Computed values

| Crystal | Space group | System | Method | Result |
|---|---|---|---|---|
| hexagonal MoWRu4Co2 | P-6m2 | 1/1 superlattice | MACE-MPA-0 (machine-learned potential) | bulk elastic modulus 293 GPa |
| monoclinic Co4NiPtCu2 | P2/m | 1/1 superlattice | LDA | net spin moment 0.91 μ_B/atom |
| orthorhombic In2AlGaN2As2 | Pmm2 | 1/1 superlattice | LAK | average DOS within approximately ±0.4 eV of the Fermi level 0.207 states/eV per atom |
| trigonal HgZnSeS | P3m1 | 3/3 superlattice | Stillinger-Weber (force field) | average volume per atom 23.7 Å^3/atom |
| orthorhombic Ca2PbSn5 | Pmmm | - | PBE | average DOS within approximately ±0.4 eV of the Fermi level 0.427 states/eV per atom |
| trigonal HfTiCN | P3m1 | - | PET-OMat-S (machine-learned potential) | G_VRH 128.4 GPa; Hill-averaged Young's modulus 326.8 GPa; elastic stiffness coefficient c11 453.7 GPa; elastic stiffness coefficient c12 149.1 GPa; elastic stiffness coefficient c13 119.4 GPa; elastic stiffness coefficient c33 475.2 GPa |
| trigonal Zr2CN | P-3m1 | 3/3 superlattice | PET-OMAD-S (machine-learned potential) | average volume per atom 12.2 Å^3/atom |
| monoclinic SnPbSTe | Pm | 1/1 superlattice | HSE06 | calculated band gap 0.83 eV |